With PBEsol, we obtain for Co₂Cu₇ in P3̄1m a lowest optical phonon at the zone centre (negative if imaginary) of 105.6 cm⁻¹.

With SevenNet-l3i5 (machine-learned potential), we obtain for SrInVF₆ in P312 a lowest optical phonon at the zone centre (negative if imaginary) of 43.39 cm⁻¹.

Calculations on V₃Re₄ in R3̄ with PET-OMAD-S (machine-learned potential) yield a lowest optical phonon at the zone centre (negative if imaginary) of 118.9 cm⁻¹.

With HSE06, we obtain for Sr₂SnTe₃ in P3̄m1 a lowest optical phonon at the zone centre (negative if imaginary) of 42.09 cm⁻¹.

Calculations on NaAlSi in P4/nmm (+2% biaxial strain in the (001) plane) with PET-OMat-S (machine-learned potential) yield a lowest optical phonon at the zone centre (negative if imaginary) of 110.4 cm⁻¹.

With MACE-MPA-0 (machine-learned potential), we obtain for Co₂In₂Cu in R3m a lowest optical phonon at the zone centre (negative if imaginary) of 62.79 cm⁻¹.

With PBEsol+D3, we obtain for Mg₂CdZnO₄ in Pm a lowest optical phonon at the zone centre (negative if imaginary) of 64.24 cm⁻¹.

With PBEsol, we obtain for Nb5CoSi2 in P-4m2 a lowest optical phonon at the zone centre (negative if imaginary) of 124.3 cm⁻¹.

Calculations on LaOs2Cd2C in P4/mmm with PET-OMAD-S (machine-learned potential) yield a lowest optical phonon at the zone centre (negative if imaginary) of -47.90 cm⁻¹.

With rVV10, we obtain for Te₂SbAsCl₂ in Cm a lowest optical phonon at the zone centre (negative if imaginary) of 25.08 cm⁻¹.

Calculations on C₂₈H₂₂O₂S₄ in P2₁/c (at 2 GPa) with r2SCAN+D3(BJ) yield a lowest optical phonon at the zone centre (negative if imaginary) of 15.55 cm⁻¹.

With r²SCAN, we obtain for Pd5S in C2/m a lowest optical phonon at the zone centre (negative if imaginary) of -123.6 cm⁻¹.

With PBEsol, we obtain for CaPuO₄ in R3̄m a lowest optical phonon at the zone centre (negative if imaginary) of 166.8 cm⁻¹.

Calculations on NaBaP in F4̄3m with LDA yield a lowest optical phonon at the zone centre (negative if imaginary) of 145.5 cm⁻¹.

Calculations on Ti₂Co₄GeAl in P4/mmm with MACE-MPA-0 (machine-learned potential) yield a lowest optical phonon at the zone centre (negative if imaginary) of 128.1 cm⁻¹.

With SevenNet-l3i5 (machine-learned potential), we obtain for PbCuO2 in Cmmm a lowest optical phonon at the zone centre (negative if imaginary) of -91.81 cm⁻¹.